Computed values

Compound; Symmetry; Functional; Theoretical density [g/cm3]; Average distance from each atom to its closest neighbor [angstrom]; Cell parameter a [angstrom]; Unit-cell parameter c [angstrom]; Average W-site bond length (6 nearest neighbors) [angstrom]
Pt2WSSe5; #156; r²SCAN+rVV10; 8.702; 2.497; 3.579; 17.22; 2.575